DFT (PBEsol) gives monoclinic Ba2 F8 Ge1 (space group C2/m) a mean electron effective mass of 0.70 m_e. rev-vdW-DF2 gives Sn2SeTe (space group Cm) (-0.5% uniaxial strain along [100]) a mean electron effective mass of 0.17 m_e.